compound & system & theory & remark & ¹⁷O quadrupole coupling constant (C_Q) [MHz] & EFG tensor asymmetry \\
\hline
amorphous In-Ga mixed oxide with a molar In-to-Ga ratio of 2:1 & O atom (bonded to 3 In; 3.10 Å from the defect) at an O vacancy holding one H (charge -1; as H on metal; the missing O was bonded to 2 In and 1 Ga; nearest metals Ga at 1.9 Å, In at 2.2 Å, In at 2.3 Å, In at 3.0 Å and In at 3.6 Å) & r2SCAN & such values missed their lab check; a learned potential made the glass; it may ionize in a larger cell; metals trap two of the electrons, and in HSE06 such forms are almost never as stable as charge +1; includes a lasting rearrangement of the glass & 6.18 & 0.43 \\